First-principles data

When LaVSi3 (space group P63/mmc) is calculated with r2SCAN, the electronic DOS at the Fermi energy is 0.15 per eV per atom.

We ran r²SCAN+rVV10 on RuAgSb6 (space group C2/m) and found that its average QTAIM atomic volume of Ru is 19.8 Å³, its average QTAIM atomic volume of Ag is 20.8 Å³ and its average QTAIM atomic volume of Sb is 28.3 Å³.